DFT results

According to r2SCAN+rVV10, TlSe-type In0.5Ga0.5Te has a mean Bader charge on indium atoms of 0.54 e, a mean Bader charge on gallium atoms of 0.69 e and a mean Bader charge on tellurium atoms of -0.61 e.
At the r2SCAN+rVV10 level, Fr4Sb2Se5 (Cm) shows a mean Bader charge on francium atoms of 0.80 e, a mean Bader charge on antimony atoms of 0.81 e and a mean Bader charge on selenium atoms of -0.96 e.
According to r2SCAN+rVV10, NaLiMnTe2 (P3m1) has a net magnetization of 0.0 Bohr magnetons per atom.
At the r2SCAN level, Ca2Pd3AgAl4 (P-4m2, #115) shows an ωp of 5.13 eV, a root-mean-square Fermi velocity of 6.50 ×10⁵ m/s, a ρλ of 12.8 ×10⁻¹⁶ Ω m², a lowest free-carrier plasma energy of 4.31 eV, an ωp,max of 5.49 eV and a product of resistivity and electron mean free path along the most favourable axis of 10.9 ×10⁻¹⁶ Ω m².
At the r2SCAN+rVV10 shifted to the HSE06 gap level, C10H5FN2 (P-1, #2) shows a n(589 nm) at 21° from the b axis of 1.53, a n (λ = 589 nm, E at 19° to a) of 1.94 and a refractive index (589 nm, 48° from c) of 2.54.
According to r2SCAN, TlIn2GaF6 (R-3, #148) has an enthalpy of formation of -2.3 eV/atom.
According to r2SCAN, PbFCl-type SmOCl has a ratio of bulk to shear moduli (K/G) of 2.09, a longitudinal sound velocity of 4.74 km s⁻¹, a transverse elastic wave velocity vt of 2.56 km s⁻¹, an average acoustic velocity of 2.86 km s⁻¹, a Debye temp. of 325 K and a minimum lattice contribution to the thermal conductivity of 0.80 W m-1 K-1.
At the r2SCAN level, YSc2Rh3 (P4/mmm) shows a mean Y Bader volume of 14.2 Å³, a mean Sc Bader volume of 10.2 Å³ and a mean Rh Bader volume of 23.7 Å³.